Calculated properties

Within PBE+D3(BJ), hexagonal AlBNSb (P-6m2, hexagonal) is found to have a density of 4.469 g/cm³, a mean distance to the nearest neighbour of 2.008 Å, a lattice constant a of 3.478 Å, a lattice constant c of 6.157 Å and a mean distance from the Sb site to its 3 nearest neighbours of 2.008 Å.
Within PBEsol, tetragonal Pt3Ag2Cu7 (P-4m2, tetragonal) is found to have a density of 13.08 g/cm³, a mean distance to the nearest neighbour of 2.601 Å, a lattice constant a of 3.707 Å, a lattice constant c of 11.51 Å and a mean distance from the Pt site to its 12 nearest neighbours of 2.653 Å.
Pb2ZnS2Te (I4mm) was studied in PBE, where its density equals 6.397 g/cm³, its mean distance to the nearest neighbour equals 2.741 Å, its lattice constant a equals 4.075 Å, its lattice constant c equals 20.99 Å and its mean distance from the Zn site to its first shell of neighbours equals 2.287 Å.
pyrite-type PtSb2 was studied in PBE, where its density equals 10.39 g/cm³, its mean distance to the nearest neighbour equals 2.713 Å, its lattice constant a equals 6.546 Å and its mean distance from the Pt site to its 6 nearest neighbours equals 2.713 Å. Measurements on PtSb2 (Pa-3) find a density of 10.964 g/cm³ (300 K) and a = 6.43 Å (cubic).
rhombohedral ZrNbCSi (R3m, rhombohedral) was studied in PBEsol, where its density equals 6.315 g/cm³, its mean distance to the nearest neighbour equals 2.340 Å, its lattice constant a equals 3.204 Å, its lattice constant c equals 19.89 Å and its mean distance from the Zr site to its 3 nearest neighbours equals 2.262 Å.
Within PBE, orthorhombic Zn2SnO4 (Pbam, orthorhombic) is found to have a density of 6.147 g/cm³, a mean distance to the nearest neighbour of 1.981 Å, a lattice constant a of 5.256 Å, a lattice constant b of 9.738 Å, a lattice constant c of 3.309 Å and a mean distance from the Zn site to its 6 nearest neighbours of 2.343 Å. Experiment gives Zn2SnO4 (spinel, Fd-3m) a density of 6.393 g/cm³ (X-ray density).
orthorhombic SrFe2HfO6 (Imm2, orthorhombic) was studied in PBEsol (remark: not the ground state), where its density equals 7.352 g/cm³, its mean distance to the nearest neighbour equals 1.977 Å, its lattice constant a equals 5.438 Å, its lattice constant b equals 7.467 Å, its lattice constant c equals 5.270 Å and its mean distance from the Fe site to its 6 nearest neighbours equals 1.960 Å.
Within PBE, CaSrRu2O6 (Imm2) is found to have a density of 5.840 g/cm³, a mean distance to the nearest neighbour of 2.079 Å, a lattice constant a of 5.542 Å, a lattice constant b of 7.800 Å, a lattice constant c of 5.602 Å and a mean distance from the Ca site to its 12 nearest neighbours of 2.788 Å.